DFT results

We ran optB88-vdW on PbZrO3 [#38] (+4.5% shear strain between [100] and [010]) and found that its hole mass (harmonic mean over directions) is 0.611 m_e, its energy relative to the unstrained cell is 6.401 meV/atom and its shear stress is 3.088 GPa. We ran DFT-r2SCAN on H3GaNF3 [Aem2] (remark: doubtful) and found that its hole mass (harmonic mean over directions) is 4.186 m_e.